DFT results

formula; case; theory; result
the first transition state in the aqueous cleavage of the B-O bond of B(OH)F-OSi(OH)3 (a cluster model of borosilicate glass) by HF with HCl; "3 further explicit waters, etchant at 1 mol/L, its parts already together, associative path; at this point: B-F forms and H transfer"; B3LYP-D4/C-PCM; "B–O_LG distance (LG: leaving group) 1.367 Å; abs(ν_imag) 312 cm^-1; boron–fluorine separation along the forming bond 2.002 Å; attack angle relative to the bond to the leaving group 100 °"
second transition state in the aqueous cleavage of the B-O bond of B(OH)2-OSi(OH)3 (a cluster model of borosilicate glass) by HF2⁻; "2 further explicit waters, etchant at 1 mol/L, associative path; at this point: B-O breaks and H transfer"; B3LYP-D4/C-PCM; "B–O_LG distance (LG: leaving group) 1.952 Å; abs(ν_imag) 230 cm^-1"